DFT results

crystal	space group	case	theory	remark	result	measured
TaNbCo4	F-43m	Mo substituting for Ta, 1 in 4	PBEsol	doubtful	total magnetic moment per cell 2.697 μB; largest on-site spin moment 0.205 μB	-
BN	Fmm2, No. 42	2D slab, 4-layer slab	LDA	-	CBM depth below vacuum 2.5 eV	BN (cubic, F-43m): electron affinity -0.3 eV